formula  space group  functional  result
Mg2RhGa3  C2/c  r2SCAN  intensity reflection coefficient at 450 nm 60 %; intensity reflection coefficient at 550 nm 58 %; intensity reflection coefficient at 633 nm 59 %; intensity reflection coefficient at 650 nm 59 %
Mg6Ag5Al  Immm  r2SCAN  modulus of elasticity in shear 29.6 GPa; Young's modulus (Y) 77.6 GPa; Poisson coefficient 0.31; ρ_calc 5.43 g/cm^3; bulk modulus B 68.2 GPa; elastic anisotropy index Aᵁ 5.1
RbK(NH2)2  Pm  r2SCAN+rVV10 shifted to the HSE06 gap  direct absorption onset at α = 1 μm⁻¹ 3.57 eV; theoretical absorption onset relative to the band gap 0.08 eV; direct absorption onset at α = 10 μm⁻¹ 5.72 eV; coefficient of direct absorption for 589 nm light 0.00 per μm; limiting efficiency of a 0.5-micrometre-thick solar cell based on the direct absorption spectrum 0.9 %
Co2Zn  C2/m  r2SCAN  saturation magnetization 1.12 T; spin polarization of the density of states at the Fermi level -25 %
Zr2Fe5GaB2  P4/mbm  r2SCAN  largest on-site spin moment (sphere-integrated) 2.25 Bohr magnetons; energy of the lowest competing magnetic order relative to the lowest altermagnetic order -4.7 meV per magnetic atom
Na3Zn2AuO6  C2/m  r2SCAN  average Bader volume of Na 7.7 Å³; average Bader volume of Zn 9.1 Å³; average Bader volume of Au 12.2 Å³; average Bader volume of O 13.1 Å³
Ni2PtSn  P4/mmm  r2SCAN  small-sphere absorption in water over the 400–700 nm range 16 μm²/μm³; small-sphere absorption in water over the 700–1350 nm range 2.5 μm²/μm³
BaSc4In5  P4/mmm  r2SCAN  number of 5p electrons per indium atom in filled states 2.5; centroid of the occupied In 5p PDOS (EF = 0) -2.42 eV
Hf3Ni2Zn3  P-62m  r2SCAN  unsigned quadrupole coupling constant (QCC) of Ni 18.2 MHz; highest zero-field quadrupole resonance frequency of the Ni nuclei 9.09 MHz; electric field gradient Vzz at Zn -4.23 ×10²¹ V/m²; Zn quadrupolar asymmetry parameter ηQ 0.98; unsigned quadrupole coupling constant (QCC) of Zn 12.5 MHz; highest zero-field quadrupole resonance frequency of the Zn nuclei 3.31 MHz
Na2Ca3PbO6  C2/m  r2SCAN  distance between the nearest lead and oxygen atoms 2.22 angstrom; distance between the nearest calcium and oxygen atoms 2.31 angstrom; distance between the nearest sodium and oxygen atoms 2.43 angstrom
C10H10O2S2  C2/c  r2SCAN+rVV10  unsigned quadrupole coupling constant (QCC) of S 27.7 MHz; highest zero-field quadrupole resonance frequency of the S nuclei 14.5 MHz
MoFeAl2  P4/mmm  r2SCAN  enthalpy of formation -0.16 eV atom⁻¹
PdGe14Si17  Pm  r2SCAN  average Bader charge of Pd -0.79 e; average Bader charge of Ge -0.18 e; average Bader charge of Si 0.20 e
RbAu2Pb2  C2/m  r2SCAN  intensity reflection coefficient at 450 nm 48 %; intensity reflection coefficient at 550 nm 46 %; intensity reflection coefficient at 633 nm 50 %; intensity reflection coefficient at 650 nm 50 %
Sr2TeAt2  P-3m1  r2SCAN + spin-orbit coupling  valence-band spin splitting Δv 0.00 meV; valence-band spin-splitting coefficient α 0.00 eV Å; energy separation of the spin-split conduction bands 0.00 meV; spin-splitting parameter α of the conduction band 0.00 eV Å
Sc3ZnC  Pm-3m  r2SCAN  enthalpy of formation -0.52 eV atom⁻¹
Sr2PmPaS6  P21/c  r2SCAN+rVV10  electric field gradient Vzz at Sr -4.00 ×10²¹ V/m²; Sr quadrupolar asymmetry parameter ηQ 0.66; unsigned quadrupole coupling constant (QCC) of Sr 29.5 MHz; highest zero-field quadrupole resonance frequency of the Sr nuclei 4.74 MHz; electric field gradient Vzz at Pa -6.75 ×10²¹ V/m²; Pa quadrupolar asymmetry parameter ηQ 0.49
Ca2In6Sn  P-3m1  r2SCAN  atomic volume 27.4 Å³ per atom
Sr3Ti2VO8  P-3m1  HSE06  theoretical minimum direct band gap 2.56 eV
SrY2Zn3  P4/mmm  r2SCAN  interband part of Im ε(ω) at a photon energy of 3 eV 11; interband part of Im ε(ω) at a photon energy of 5 eV 4.0
Fe3InSnS2  R-3m  r2SCAN  compression modulus 72 GPa
V2W6Mo  P-3m1  r2SCAN  number of 3d electrons per vanadium atom in filled states 3.9; centroid of the occupied V 3d PDOS (EF = 0) -1.64 eV; number of 5d electrons per tungsten atom in filled states 5.0; centroid of the occupied W 5d PDOS (EF = 0) -2.81 eV; number of 4d electrons per molybdenum atom in filled states 5.2; centroid of the occupied Mo 4d PDOS (EF = 0) -3.02 eV
La5Sn13  Immm  r2SCAN  bare plasma frequency ωpl 3.65 eV; rms band velocity at the Fermi level 6.33 ×10⁵ m/s; ρλ 26.1 ×10⁻¹⁶ Ω m²; smallest intraband plasma frequency 1.42 eV; maximum plasma energy ħω_p 4.58 eV; ρλ product along the best axis 17.4 ×10⁻¹⁶ Ω m²
Ni7ZnSb2As2  I4/mmm  r2SCAN  lightness (L*) 82; color coordinate a* 0.00; b* value 4; CIE 1976 a,b chroma 4